Q: What does DFT (PBEsol) give for diffusion of host Ru atoms along the [1-210](10-13) STGB of HCP ruthenium (remark: the same calculation in r2SCAN missed its lab check)?
A: The E_f(V_Ru) is 2.17 eV and the formation energy E_f of the Ru self-interstitial defect is 4.66 eV.